DFT results

PBEsol on HSE06 geometries gives the mean line of the regular In atoms inside the amorphous InGaZnO4 in a stack of amorphous Al2O3 on amorphous InGaZnO4 (remark: one small model of the interface) a site-to-site standard deviation of the initial-state In 3d binding energy shift of 0.17 eV.
scalar-relativistic r2SCAN gives a single gas-phase pair of neutral N and Ca atoms (lowest electronic state located, positive if the negative end points away from Ca) a dipole moment μ at an interatomic distance of 0.9 Å of 1.60 D, a dipole moment μ at an interatomic distance of 1 Å of 1.30 D, a dipole moment μ at an interatomic distance of 1.1 Å of 2.25 D, a dipole moment μ at an interatomic distance of 1.2 Å of 3.18 D, a dipole moment μ at an interatomic distance of 1.3 Å of 4.09 D and a dipole moment μ at an interatomic distance of 1.4 Å of 5.08 D.
r2SCAN+rVV10 gives a Cl atom (in Cl3Hf; bonded to Hf, and to 2 Zn of the surface) of reacted HfCl4 (split into Cl3Hf (on F, O and Zn) and Cl (on Zn)) on fluorinated wurtzite ZnO(10-10), with 11.9 F per nm² (coverage 0.75 per nm²) (remark: the surface is metastable, as it has a lower form; other products may be lower) a chlorine–hafnium bond length of 2.70 Å, a minimum Cl–Zn bond distance to the substrate of 2.42 Å, a max. Cl-Zn bond length (adsorbate-substrate) of 2.49 Å and a vertical distance above the highest heavy atom of the adsorbate-free surface of 0.4 Å.
RPBE//r2SCAN+rVV10 predicts that Si(111) bearing one H per top Si atom, following adsorption of 10.4 H per nm² (1.15 nm² supercell) (remark: a rebuilt layer, which a real surface needn't reach; r2SCAN+rVV10 missed its lab check on level shifts) has a vacuum level shift relative to the unmodified surface, referenced to the electrostatic potential deep in the slab of -0.01 eV.
HSE06 ΔSCF on r2SCAN+rVV10 geometries gives a Hf atom (bonded to 4 I, and to 3 O of the surface) of intact adsorbed HfI4 on bare α-Al2O3 (0001) substrate (0.73 nm⁻² coverage) (remark: its lab check passed, but had no case like this; its calibration, in a metal, may not carry over; at best metastable, as a reacted form is lower; less sure for a transition metal in a compound) a Hf 4f7/2 BE (vs. E_vac of the adsorbate-free surface, one-point calibration to experiment) of 22.51 eV.
r2SCAN predicts that the F_i defect in OsAl (Pm-3m, #221) (P_HF = P_H2 = 1 bar, solid solution only, compounds not considered) (remark: not checked against measurements) has a log10 of the fluorine solubility (atoms per host atom) at 100 °C of -56.8, a log10 of the fluorine solubility (atoms per host atom) at 400 °C of -33.2 and a log10 of the fluorine solubility (atoms per host atom) at 800 °C of -22.2.
ωB97M-V/SMD//B3LYP-D4 predicts that the first transition state in the aqueous cleavage of the Si-O bond of Si(OSi(OH)3)2(OH)-OSi(OH)3 (a cluster model of SiO2) by acid hydrolysis with H3O⁺ (3 further explicit waters, etchant at 1 mol/L, associative path; at this point: Si-O forms) has a Wiberg bond index of the Si–O bond to the leaving group of 0.60, a central Si atomic charge (IAO) of 1.92 e, a net atomic charge of the leaving O from IAO population analysis of -1.00 e and a Si-O Wiberg bond order (forming bond) of 0.20.
harmonic transition-state theory on r2SCAN+rVV10//rev-vdW-DF2 predicts that the step from cyclo[C(CHCH)CH(O)CHCHCHCH]* and O* (initial state) to cyclo[C(CHC)CH(O)CHCHCHCH]* and OH* (final state) on the Ru(10-15) facet (remark: the same calculation in rev-vdW-DF2 missed its lab check on barriers) has a common logarithm of the rate constant of the forward reaction in s⁻¹ per site, at 200 °C and unit coverages of -2.0, a common logarithm of the rate constant of the forward reaction in s⁻¹ per site, at 300 °C and unit coverages of 0.6, a common logarithm of the rate constant of the forward reaction in s⁻¹ per site, at 400 °C and unit coverages of 2.5 and a log10 of the reverse rate coefficient in s⁻¹ per surface site at 300 °C, for unit coverages of the reacting species of -2.9.
ωB97M-V//ωB97X-D3(BJ) gives the reactant complex (RC) for the ligand-exchange reaction RuF5 + Al(CH3)3 → Ru(CH3)F4 + Al(CH3)2F in the gas phase (spin-3/2 state) (remark: not checked against measurements) an enthalpy change from the free reactants at 298 K of -182.5 kJ mol⁻¹.
r2SCAN+rVV10 predicts that Na adatom on a free-standing 1H-MoS2 monolayer with a nearest-neighbour S divacancy in the top layer (at the top of the penetration barrier) has a deformation energy, E_def, of the 2D sheet of 5.61 eV.
ωB97X-D3(BJ) gives gaseous Pt(PF3)3⁻ (doublet, anion of: tris(trifluorophosphine)platinum) a ZPE of 0.828 eV.
transition-state theory on r2SCAN+rVV10 gives the reaction [C4H4N]* + Ru(EtCp)2 → EtCp* + [C4H4N]Ru(EtCp)* (Ru(EtCp)2 = bis(ethylcyclopentadienyl)ruthenium) at a full inhibitor layer of pyrrole (bound by pyrrole → C4H4N* + ½ H2; 3.9 per nm²) on pristine (100) surface of TiN (cell footprint 1.78 nm², gas pressure set to 10 Pa) (remark: not checked against measurements; from a constrained structure, not a true saddle; the constraint may raise the top; with estimated vibrations) an Arrhenius parameter Ea for the rate constant from the adsorbed state at 250 °C of 2.40 eV, a log10 of the forward prefactor in s⁻¹ at 250 °C, with the adsorbed state as the initial state of 13.5, a log10(k/s⁻¹) from the adsorbed state at 250 °C of -9.7, a log10(k_−1/s⁻¹) for the reverse step at 250 °C of 8.3 and a log10(r_fwd / s⁻¹) per site at 250 °C, reverse reaction neglected of -20.0.
r2SCAN+rVV10//rev-vdW-DF2 gives CHNH2* → CNH2* + H* on Al/Co-terminated CoAl(110) (remark: not checked against measurements; the slab's lower magnetic state isn't used) a reaction energy E_rxn, non-interacting separate adsorbates of -1.02 eV.
PBEsol gives the Si_i defect in NiSi (nickel monosilicide) (Pnma, #62) (remark: not checked against measurements; its lowest form is Si on Ni's site plus Ni interstitial) an effective E_f of the defect in stoichiometric material at 300 °C of 2.88 eV and an Eb (Si on Ni's site and Ni interstitial, isolated defects minus complex) of 0.83 eV.
HSE06 + a hydrogenic model with r2SCAN's band mass predicts that As on O's site in α-SnO (P4/nmm) (remark: an unsure finite-size correction; may be too deep; this method missed its lab check) has a (0/-1) thermodynamic transition level above the valence band edge of 0.11 eV and a (0/-1) thermodynamic transition level below the conduction band edge of 0.23 eV.
LAK predicts that LiRuIn2 (Fm-3m, #225) (remark: not checked against measurements) has a ρλ at constant λ of 9.89 ×10⁻¹⁶ Ω m².